Co₄MoRhRuTa [Amm2, #38] (-3% uniaxial strain along [100]) was studied in MACE-MPA-0 (machine-learned potential), where its E_strained − E_unstrained equals 13.36 meV/atom and its uniaxial stress (tension positive) equals -11.17 GPa.